Simulation summary

Crystal & Theory & Remark & Result \\
\hline
Co3Ag/SiO2 interface & DFT (r2SCAN) & a learned potential made the glass & effective work function of the metal on the dielectric 3.910 eV; metal work function after separation from the dielectric 4.012 eV; unrelaxed work of separation 0.351 J/m2 \\
Re3La/Al2O3 interface & DFT (r2SCAN) & a learned potential made the glass; this method failed a lab check: effective work function on HfO₂ & effective work function of the metal on the dielectric 3.471 eV \\
Mo3Ru/HfO2 interface & DFT (r2SCAN) & a learned potential made the glass; this method failed a lab check: effective work function on HfO₂ & effective work function of the metal on the dielectric 3.890 eV \\
Ta3Pt on amorphous Al2O3 & DFT (r2SCAN) & a learned potential made the glass; this method failed a lab check: effective work function on HfO₂ & effective work function of the metal on the dielectric 3.986 eV \\